According to hybrid DFT (HSE06), C at the Al position paired with the O self-interstitial (C$_{\mathrm{Al}}$–O$_{\mathrm{i}}$) in alpha-aluminum oxide (charge +2, spin 1/2, about C1 symmetry, nucleus: Al with 6 O at 1.79 to 2.10 Å, 1.93 Å from the atom with the most spin) (remark: the isotropic part lacks core polarization) has an aluminum-27 A-tensor principal value closest to zero of -12.2 MHz, an aluminum-27 A-tensor principal value ranked second by magnitude of -15.1 MHz and a largest-magnitude principal component of A(²⁷Al) of -15.3 MHz.

According to hybrid DFT (HSE06), antisite N on the Al sublattice (N$_{\mathrm{Al}}$) in AlN (aluminum nitride) (charge -1, spin 1/2, about Cs symmetry, nucleus: Al with 4 N at 1.85 to 1.92 Å, 2.98 Å from the atom with the most spin, mean of 2 alike) (remark: the isotropic part lacks core polarization) has an aluminum-27 A-tensor principal value closest to zero of -2.90 MHz, an aluminum-27 A-tensor principal value ranked second by magnitude of -4.68 MHz and a largest-magnitude principal component of A(²⁷Al) of -5.12 MHz.